Simulation summary

r2SCAN+rVV10 predicts that the La(100) (Fm3̄m)/Ta(100) (Im3̄m) interface has a work of separation (WoS) of 2.41 J/m², a minimum distance across the interface d_min of 3.01 Å and a work function of La minus that of Ta of -1.04 eV.